{"formula": "trigonal Ca2ScS3", "sg": "P-3m1", "xc": "DFT (r2SCAN)", "bulk modulus [GPa]": 74}
{"formula": "monoclinic YAlN2", "sg": "C2/m", "xc": "DFT (r2SCAN)", "bulk modulus [GPa]": 131}
{"formula": "monoclinic BaCa3Zn4Ge4", "sg": "C2/m", "xc": "DFT-PBEsol", "bulk modulus [GPa]": 52}
{"formula": "cubic Ca3ZnO", "sg": "Pm-3m", "xc": "DFT-PBEsol", "bulk modulus [GPa]": 51}
{"formula": "tetragonal SrAgLiSi2", "sg": "I-4m2", "xc": "DFT-PBEsol", "bulk modulus [GPa]": 62}
{"formula": "trigonal In5AlN5As", "sg": "P3m1", "xc": "DFT-PBEsol", "bulk modulus [GPa]": 116}
{"formula": "monoclinic NaAsS2", "sg": "C2/c", "xc": "DFT-PBEsol", "bulk modulus [GPa]": 26}
{"formula": "hexagonal AlZr6Sn", "sg": "P-6m2", "xc": "PET-OMAD-S (machine-learned potential)", "bulk modulus [GPa]": 101}
{"formula": "cubic Li2CaSi", "sg": "F-43m", "xc": "DFT-PBEsol", "bulk modulus [GPa]": 37}
{"formula": "cubic VOsSb", "sg": "F-43m", "xc": "PET-OMat-S (machine-learned potential)", "bulk modulus [GPa]": 142}
{"formula": "monoclinic KNaTl2O2", "sg": "Cm", "xc": "DFT-PBEsol", "bulk modulus [GPa]": 23}
{"formula": "VPd2Au", "sg": "P4/mmm", "xc": "rev-vdW-DF2", "bulk modulus [GPa]": 184}
{"formula": "PbLaKSeTe2", "sg": "Cmcm", "xc": "MACE-MPA-0 (machine-learned potential)", "bulk modulus [GPa]": 14}
{"formula": "tetragonal Hf2RuCu", "sg": "P4/mmm", "xc": "PET-OMat-S (machine-learned potential)", "bulk modulus [GPa]": 154}
{"formula": "tetragonal SrZn2PtGe", "sg": "I4mm", "xc": "DFT-PBEsol", "bulk modulus [GPa]": 82}
{"formula": "K3In2Br5", "sg": "I4/mmm", "xc": "BLYP", "bulk modulus [GPa]": 17}